Simulation summary

With r2SCAN, we obtain for Ba2CuN2 (I4/mmm, no. 139) a volume per atom of 21.5 Å³/atom.
With r2SCAN, we obtain for FeGeSi30 (P1, no. 1) a C11 of 170 GPa, a C12 of 57.6 GPa, a C13 of 59.8 GPa, a C22 of 190 GPa, a C23 of 39.7 GPa and a C33 of 188 GPa.
Calculations on K5Li2PrF10 (Pnma) with r2SCAN yield an energy separation ΔE to the next valence band of 0.00 eV.
With r2SCAN, we obtain for Mg2Pd4SnBi (R-3m, no. 166) a Mg-site Vzz of 0.28 ×10²¹ V/m², a magnesium electric field gradient (EFG) asymmetry parameter of 0.00, a magnitude of CQ(Mg) of 1.35 MHz, a highest Mg NQR frequency of 0.404 MHz, a Sn-site Vzz of -2.69 ×10²¹ V/m² and a tin electric field gradient (EFG) asymmetry parameter of 0.00.
Calculations on Sn4AsTe2S (P2/m, no. 10) with r2SCAN+rVV10 yield an enthalpy of formation of -0.24 eV per atom.
Calculations on CaIr2Ga5 (Immm, no. 71) with r2SCAN yield a real part of the dielectric function at 633 nm of -1.7 and an imaginary relative permittivity (2nk) at 633 nm of 16.
With HSE06, we obtain for Cs3Ac2NpSe6 (C2/m, no. 12) a calculated smallest direct gap of 2.34 eV.
Calculations on Co4PdPt4 (I4/mmm, no. 139) with r2SCAN yield a Co-site Vzz of -2.37 ×10²¹ V/m², a cobalt electric field gradient (EFG) asymmetry parameter of 0.85, a magnitude of CQ(Co) of 24.0 MHz, a highest Co NQR frequency of 4.75 MHz, a Pd-site Vzz of -3.61 ×10²¹ V/m² and a palladium electric field gradient (EFG) asymmetry parameter of 0.00.